low-density amorphous InGaZnO4 (4.75 g/cm³), O atom (of a hydroxyl; neighbours Zn at 2.11 Å (which has 4 O), In at 2.24 Å (5 O), Zn at 2.25 Å (4 O); H at 0.975 Å; 0.98 Å from the defect) at interstitial H (charge +1; as a hydroxyl; nearest metals Zn at 2.4 Å, Zn at 2.4 Å, Ga at 2.7 Å, In at 2.9 Å and Zn at 3.4 Å)
functional: HSE06 on r2SCAN geometries
remark: such values missed their lab check; a learned potential made the glass
¹⁷O C_Q: -5.37 MHz
asymmetry parameter η of the electric field gradient tensor: 0.21